DFT results

Formula & System & Method & Remark & Result \\
\hline
Ia-3 La2O3(110) on R3m BaTiO3(11-20) & - & r2SCAN+rVV10 with HSE06 band edges & - & E$_v$(La$_2$O$_3$) - E$_v$(BaTiO$_3$) 0.34 eV; E$_c$(La$_2$O$_3$) - E$_c$(BaTiO$_3$) 1.58 eV \\
Pb(100) contact to 1L MoSi$_2$N$_4$ & - & r2SCAN+rVV10 & - & work of separation without relaxation 0.291 J m-2; interlayer spacing at the contact 3.556 Å; WF of the contact 3.923 eV; vacuum level shift on adding the 2D layer -0.252 eV \\
Si in place of Al or Ga at the interface of Al0.25Ga0.75N on GaN(0001) & 0.95×10¹⁴ per cm² & r²SCAN & - & ΔE$_{seg}$ (GaN bulk → interface) 0.05 eV; ΔE$_{seg}$ (Al$_{0.25}$Ga$_{0.75}$N bulk → interface) -0.06 eV \\
tetragonal AgYTe$_2$(001) covered by tetragonal Na$_2$HgO$_2$(001) & - & r2SCAN+rVV10 & - & work of interfacial separation 0.43 J m-2; shortest nearest-neighbor distance across the interface 2.09 Å; interfacial dipole -1.71 eV \\
P-3m1 La2O3(01-11) on Pmc21 AlGaN2(100) [wurtzite (11-20)] & - & r2SCAN+rVV10 & - & work of interfacial separation 2.16 J m-2; shortest nearest-neighbor distance across the interface 1.82 Å; interfacial dipole -1.78 eV \\
Fm-3m NbN(100) on F-43m CdSe(100) & - & r2SCAN+rVV10 & this method failed a lab check: work of separation & work of interfacial separation 0.90 J m-2 \\
F interstitial at the interface between Ti$_3$SiC$_2$(0001) and 4H-SiC(0001) & 3.05×10¹⁴ per cm² & r²SCAN & a lone dopant may differ; an idealized interface; this method failed its lab check on Si and Ge & interstitial impurity energy in bulk 4H-SiC relative to the main interface site 4.06 eV; interstitial site energy at the interface, referenced to the main interface site 0.00 eV; ΔE (main interface site → interstitial site in bulk Ti$_3$SiC$_2$) 0.65 eV \\
rock-salt MgO(100) covered by PbFCl-type NdSF(001) & - & r2SCAN+rVV10 & - & work of interfacial separation 0.36 J m-2; shortest nearest-neighbor distance across the interface 3.03 Å; interfacial dipole 0.28 eV \\
cubic CdSe(110) covered by cubic HfO$_2$(110) & - & r2SCAN+rVV10 with HSE06 band edges & - & E$_v$(HfO$_2$) - E$_v$(CdSe) -2.02 eV; E$_c$(HfO$_2$) - E$_c$(CdSe) 2.02 eV \\
trigonal CdAs$_2$O$_6$(10$\bar{1}$0) covered by orthorhombic Zr$_3$N$_4$(100) & - & r2SCAN+rVV10 with HSE06 band edges & - & E$_v$(Zr$_3$N$_4$) - E$_v$(CdAs$_2$O$_6$) 3.17 eV; E$_c$(Zr$_3$N$_4$) - E$_c$(CdAs$_2$O$_6$) 0.90 eV \\
Na solute in hcp Co at 600 K & - & r²SCAN & - & GB segregation free energy -0.733 eV; GB segregation energy at the energetically preferred site -0.807 eV; solute misfit volume 6.952 Å³ \\
tetragonal CuAl$_2$(110) deposited on monoclinic As$_2$Se$_3$(010) & - & r2SCAN+rVV10 with HSE06 band edges & this method failed a lab check: a barrier's change between two metals on one substrate & electron barrier height 1.09 eV; hole barrier height 0.87 eV \\
a-SiO$_2$/largely crystalline HfO$_2$ with a dipole layer of mixed oxide, 50% P plus 50% Zr & - & r²SCAN & a learned potential made the glass & ΔV$_{th}$ -0.347 V; increase in total thickness (Δd) 3.283 Å; (E − E$_{crystalline}$ oxide) per cation -0.268 eV \\
orthorhombic LaYO$_3$(100) covered by hexagonal LiPd(10$\bar{1}$0) & - & r2SCAN+rVV10 & - & shortest nearest-neighbor distance across the interface 1.95 Å; interfacial dipole 1.48 eV \\
KNbO$_3$/Ba$_{0.5}$Sr$_{0.5}$Hf$_{0.75}$Ti$_{0.25}$O$_3$ interface, (001) orientation, at the in-plane lattice constant of Ba$_{0.5}$Sr$_{0.5}$Hf$_{0.75}$Ti$_{0.25}$O$_3$ & - & a dielectric-dependent hybrid+SOC & - & E$_v$(KNbO$_3$) - E$_v$(Ba$_{0.5}$Sr$_{0.5}$Hf$_{0.75}$Ti$_{0.25}$O$_3$) 0.532 eV; calculated band gap of KNbO$_3$ 2.717 eV; calculated band gap of Ba$_{0.5}$Sr$_{0.5}$Hf$_{0.75}$Ti$_{0.25}$O$_3$ 4.596 eV \\
YZn on diamond(001) & - & r²SCAN & - & γ$_{int}$ 1.97 J m-2 \\
cubic Si(110) covered by tetragonal CuAlSe$_2$(110) & - & r2SCAN+rVV10 with dielectric-dependent hybrid r2SCAN band edges & not checked against measurements & E$_v$(CuAlSe$_2$) - E$_v$(Si) -0.84 eV; E$_c$(CuAlSe$_2$) - E$_c$(Si) 0.61 eV \\
Sr3Ca on amorphous HfO2 & - & r2SCAN with HSE06 band edges & a learned potential made the glass; doubtful & hole barrier height 4.636 eV \\
trigonal Te(10$\bar{1}$0) covered by orthorhombic Co$_2$Si(001) & - & r2SCAN+rVV10 & - & shortest nearest-neighbor distance across the interface 2.41 Å; interfacial dipole 0.07 eV \\
largely disordered Zn$_3$Pt electrode on Al$_2$O$_3$, with 2 interfacial O atoms per nm² & - & r²SCAN & a learned potential made the glass & work function Φ of the detached electrode 4.846 eV; ideal work of separation with unrelaxed surfaces 2.227 J m-2 \\
cubic BaZrO$_3$(100) covered by orthorhombic Ru$_5$Si$_3$(010) & - & r2SCAN+rVV10 & - & shortest nearest-neighbor distance across the interface 1.77 Å; interfacial dipole 1.29 eV \\
Zn$_{0.1875}$Mg$_{0.8125}$Se$_{0.6875}$Te$_{0.3125}$/Cd$_{0.9375}$Mg$_{0.0625}$S$_{0.0625}$Se$_{0.9375}$ interface, (001) orientation, at the in-plane lattice constant of Hg$_{0.6875}$Zn$_{0.3125}$Se & - & HSE06+SOC & - & E$_c$(Cd$_{0.9375}$Mg$_{0.0625}$S$_{0.0625}$Se$_{0.9375}$) - E$_c$(Zn$_{0.1875}$Mg$_{0.8125}$Se$_{0.6875}$Te$_{0.3125}$) -1.184 eV; E$_v$(Zn$_{0.1875}$Mg$_{0.8125}$Se$_{0.6875}$Te$_{0.3125}$) - E$_v$(Cd$_{0.9375}$Mg$_{0.0625}$S$_{0.0625}$Se$_{0.9375}$) 0.055 eV; calculated band gap of Zn$_{0.1875}$Mg$_{0.8125}$Se$_{0.6875}$Te$_{0.3125}$ 2.641 eV; calculated band gap of Cd$_{0.9375}$Mg$_{0.0625}$S$_{0.0625}$Se$_{0.9375}$ 1.512 eV \\
I-42d CuAlTe2(110) on I-42d CuGaTe2(110) & - & r2SCAN+rVV10 & - & work of separation (WoS) 1.03 J m-2; distance between the closest film and substrate atoms 2.55 Å; interfacial dipole 0.05 eV \\
Fm-3m SrF2(111) on P-6m2 WN(10-10) & - & r2SCAN+rVV10 & an idealized interface; this method failed its lab check & clamped-ion interfacial 1/C 2.5 m²/F; interface contribution to EOT (frozen ions) 0.9 Å \\
interface between B$_{0.9}$Sc$_{0.1}$O$_{1.5}$ and GaN & - & r2SCAN with hybrid band edges & a learned potential made the glass; this method failed a lab check: barrier for electrons & conduction band offset (CBO, B$_{0.9}$Sc$_{0.1}$O$_{1.5}$ relative to GaN) 4.536 eV \\
phosphorus impurity on the Si site at the Si(001)/SiO$_2$ interface, structural model including a dimer & 1.69×10¹⁴ per cm² & HSE06 & energies inside the oxide are probably several eV too high; an idealized interface; this method failed its lab check & relative energy when substituting for Si in the bulk-like region of Si (main interface site = 0) 0.26 eV; energy for Si-site substitution in the second atomic layer of Si with respect to the main interfacial site 0.00 eV; energy for Si-site substitution in the SiO$_2$ interior with respect to the main interfacial site 4.82 eV \\
ZrNBr/MoSi$_2$N$_4$ bilayer & - & r2SCAN+rVV10 & - & interlayer binding energy 17.21 meV/Å²; d$_{int}$ 3.381 Å; interfacial dipole 0.022 eV \\
R-3m RbLuO2(0001) on R3m InSe(0001) & - & r2SCAN+rVV10 & - & work of interfacial separation 0.30 J m-2; shortest nearest-neighbor distance across the interface 3.58 Å; interfacial dipole -2.72 eV \\
ScB$_2$/Ge(110) contact & - & r²SCAN & - & γ$_{int}$ 0.95 J m-2 \\
crystalline Pt3W on amorphous Al2O3 with 7 O/nm² between them & - & r²SCAN & a learned potential made the glass & work function Φ of the detached electrode 6.362 eV; ideal work of separation with unrelaxed surfaces 2.589 J m-2 \\
interface between B$_{0.6}$Ta$_{0.4}$O$_{1.9}$ and 1L MoSe$_2$ & - & r2SCAN with hybrid band edges & a learned potential made the glass; this method failed its lab check & conduction band offset (CBO, B$_{0.6}$Ta$_{0.4}$O$_{1.9}$ relative to MoSe$_2$) 1.151 eV; valence band offset (VBO, hole barrier) 3.82 eV \\
Hf$_2$Si/Si(001) contact, with segregated Ir & - & r²SCAN & - & γ$_{int}$ 0.59 J m-2 \\